DFT results

Ti2TaRu in Fm-3m; GGA-PBE; atomic volume: 16 Å^3/atom
LiGe2N3 in Cmc21; r2SCAN+rVV10; ΔHf: -0.5 eV atom⁻¹
Rb2Lu2HfO6 in Cm; r2SCAN+rVV10; ΔHf: -3.2 eV atom⁻¹
Cu4TeS3 in R-3m; r2SCAN+rVV10; transport spin polarization (negative if minority spins dominate): 0.0 %; root mean square Fermi velocity: 5.10 10⁵ m/s; minimum plasma energy ħω_p over all directions: 1.25 eV; ρλ: 17.5 10⁻¹⁶ Ω m²; resistivity–mean free path product along the most favorable axis: 12.1 10⁻¹⁶ Ω m²; resistivity × electron MFP, worst axis: 172.4 10⁻¹⁶ Ω m²